Q: What does r2SCAN+rVV10 give for a gain peak (mostly the O-H stretch of OH bonded to Hf and Si) in the infrared difference spectrum (after less before, reacting groups only, field normal to the surface, 20 cm-1 line width) of the step O-H* + Hf(OEt)4 → O-Hf(OEt)3* + EtOH on α-cristobalite SiO2(101) with 4.9 single silanols per nm² (1.6 nm² cell) (remark: not checked against measurements; the product may have lower forms)?
A: The IR intensity increase ΔI per cell, as one line of the same peak height is 22 km/mol.